Calculated properties

| Crystal | Case | Method | Minimum bond distance r$_{min}$(Ru–Ru) [Å] | Longest Ru–Ru bond length [Å] | r(Ru_surf–N_ads) [Å] |
|---|---|---|---|---|---|
| (2×2)-O_hcp/Ru(0001) at θ_O = 0.25 | surface Ru atom (bonded to 9 Ru, and to N of the adsorbate; 1.2 Å below the adsorbate-free surface's top heavy atom) beside adsorbed atomic N, θ = 0.99 nm⁻² | r2SCAN+rVV10 | 2.60 | 2.78 | 1.87 |